Q: What does PBEsol give for Ta4W3 (R-3m, #166)?
A: The formation energy from the elements is 0.32 eV atom⁻¹.

Q: What does PBEsol give for AlInScN3 (P3m1, #156) (P3m1 order with 17% unlike pairs)?
A: The formation energy from the elements is -0.98 eV atom⁻¹.

Task: estimate the PBE result for InAl (Pm-3m, #221).
Answer: formation energy from the elements 0.20 eV atom⁻¹

Q: What does r²SCAN give for Bi8Se3P (P3m1, #156) (remark: doubtful: it includes the strain energy of another functional's geometry)?
A: The formation energy from the elements is -0.05 eV atom⁻¹.

Q: What does PBEsol give for PbSrTi2O6 (Fm-3m)?
A: The formation energy from the elements is -2.96 eV atom⁻¹.

Task: estimate the PBE result for InNi2As (Pmn21, #31).
Answer: formation energy from the elements -0.24 eV atom⁻¹

Q: What does PBEsol give for NiCoSi (Amm2, #38)?
A: The formation energy from the elements is -0.48 eV atom⁻¹.

Q: What does PBE give for SnPtS2Se2 (P3m1, #156) (remark: doubtful: it includes the strain energy of another functional's geometry)?
A: The formation energy from the elements is -0.31 eV atom⁻¹.

Task: estimate the PBEsol result for TaHfSrBaO6 (F-43m, #216) (remark: doubtful: it includes the strain energy of another functional's geometry).
Answer: formation energy from the elements -3.15 eV atom⁻¹

Q: What does MACE-MPA-0 (machine-learned potential) give for Sc2BiAlO6 (R3)?
A: The formation energy from the elements is -2.90 eV atom⁻¹.

Task: estimate the PBEsol result for Nb2CaBaO6 (Pmm2, #25).
Answer: formation energy from the elements -2.92 eV atom⁻¹

Task: estimate the RPBE result for NbCu5 (R-3c) (remark: doubtful: it includes the strain energy of another functional's geometry).
Answer: formation energy from the elements 0.18 eV atom⁻¹

Task: estimate the PET-MAD-S 1.6+D3(BJ) (machine-learned potential) result for MgScSe2I (I-4m2).
Answer: formation energy from the elements -1.46 eV atom⁻¹

Q: What does MACE-MPA-0 (machine-learned potential) give for Nb3V3Si2 (R32, #155)?
A: The formation energy from the elements is -0.38 eV atom⁻¹.

Q: What does MACE-MPA-0 (machine-learned potential) give for In3Al2P5 (R3m)?
A: The formation energy from the elements is -0.36 eV atom⁻¹.

Task: estimate the MACE-MPA-0 (machine-learned potential) result for MgCdGe2O6 (R3, #146).
Answer: formation energy from the elements -1.92 eV atom⁻¹

Q: What does PBE give for SnHfPb2O6 (P4/mmm, #123) (remark: doubtful: it includes the strain energy of another functional's geometry)?
A: The formation energy from the elements is -1.86 eV atom⁻¹.

Q: What does PBEsol give for TaW3 (Ama2) (remark: doubtful: it includes the strain energy of another functional's geometry)?
A: The formation energy from the elements is 0.06 eV atom⁻¹.

Q: What does PBE give for Ga4As3F3 (C2, #5)?
A: The formation energy from the elements is -1.01 eV atom⁻¹.

Task: estimate the SevenNet-l3i5+D3(BJ) (machine-learned potential) result for TaScCl8 (P2, #3).
Answer: formation energy from the elements -1.72 eV atom⁻¹

Task: estimate the optB88-vdW result for TiHf2O6 (P-3m1, #164) (remark: doubtful: it includes the strain energy of another functional's geometry).
Answer: formation energy from the elements -3.57 eV atom⁻¹

Q: What does rSCAN give for PbZnPAs (P3m1, #156) (remark: doubtful: it includes the strain energy of another functional's geometry)?
A: The formation energy from the elements is -0.05 eV atom⁻¹.

Task: estimate the PBE result for NbHfGe2O8 (P-4m2, #115).
Answer: formation energy from the elements -2.15 eV atom⁻¹

Task: estimate the LAK result for Sn2GeSi (Pm, #6) (remark: doubtful: it includes the strain energy of another functional's geometry).
Answer: formation energy from the elements 0.15 eV atom⁻¹